1. amorphous HfO2 with 6.7 OH per nm², carrying the product of O-H* + CoCp2 → O-Co(C5H5)* + CpH, H2 adsorbed, 1.19 nm² cell: r2SCAN+rVV10 (remark: one patch of a glass that a learned potential made; the precursor's own reaction is doubtful; the reference surface relaxed to a lower form) supercell dipole moment change due to adsorption, positive when the positive end points to the vacuum 0.01 e Å, zero-point correction to the adsorption energy, ΔE_ZPE 0.05 eV, harmonic entropy change of adsorption, ΔS_ads(250 °C, 1 bar) -67 J/(mol K)